When the transition state for acid hydrolysis of the Al-N bond of Al(NH2)2(NH3)-NHAl(NH2)2(NH3) (an AlN cluster model) by H3O⁺ in water (3 further explicit waters, etchant at 1 mol/L, hydrolysis; at this point: Al-N breaks) is calculated with B3LYP-D4/C-PCM, the length of the Al–N bond to the leaving group is 2.931 angstrom and the magnitude of the imaginary vibrational frequency is 175 cm^-1.
When aqueous HF + H3O⁺ + AlCl2(H2O)-NHAl(OH)2(H2O) (AlN cluster model), intermediate of Al-N bond cleavage (3 further explicit waters, etchant at 1 mol/L, its parts already together, a path on which the metal first binds the new group; at this point: with the bond whole and a new group other than water on the metal) is calculated with B3LYP-D4/C-PCM, the length of the Al–N bond to the leaving group is 1.966 angstrom, the Al-F bond length (entering group) is 1.798 angstrom and the ∠(new bond, bond to LG) is 97 deg.